Simulation summary

r2SCAN+rVV10 gives a single Ag adatom on the Ta(100) surface a d_min(adatom–Ta) at the saddle point of the lowest-energy hopping path of 2.76 Å, a vertical distance above the clean surface's outermost atom at the saddle of the minimum-barrier hop of 2.30 Å, a q_Bader at the saddle point of the easiest hop of -0.51 e and a magnitude of the adatom's Hirshfeld spin moment at the transition state of the lowest-barrier hop of 0.00 Bohr magnetons.